Computed values

Formula	Space group	Case	Theory	Remark	Result
Pb2AlNbO6	Fm-3m, No. 225	-	vdW-DF2	doubtful	electron effective mass 0.70 m_e
Cd4SnSe5	I-4, No. 82	at the lattice parameters of Cd4ZnSe5	HSE06	-	electron effective mass 0.50 m_e
Ba4BiO6	R-3c, No. 167	-	MACE-MPA-0 (machine-learned potential)	-	formation energy -2.32 eV/atom
BaFeCoP2	F222, No. 22	-	r2SCAN	-	volume 17.6 Å³/atom
Ba2ZnPBi	Cmc21, No. 36	-	HSE06	-	theoretical band gap 0.00 eV
alpha-titanium	P63/mmc, No. 194	biaxial ε∥ = +0.5%, (11-20) plane	r²SCAN-L	-	density of states within about 0.2 eV of the Fermi level 1.063 states/eV per atom; mean Fermi velocity 2.683 10⁵ m/s; energy relative to the unstrained cell 0.184 meV/atom; mean in-plane stress, positive in tension 0.890 GPa
In3Al3P4As2	P3m1, No. 156	biaxial ε∥ = +1%, (0001) plane	PBEsol	-	volume 24.0 Å³/atom
BaCd2P2	P-3m1, No. 164	biaxial ε∥ = -1.5%, (11-20) plane	PBEsol	-	energy relative to the unstrained cell 4.545 meV/atom; mean in-plane stress, positive in tension -1.907 GPa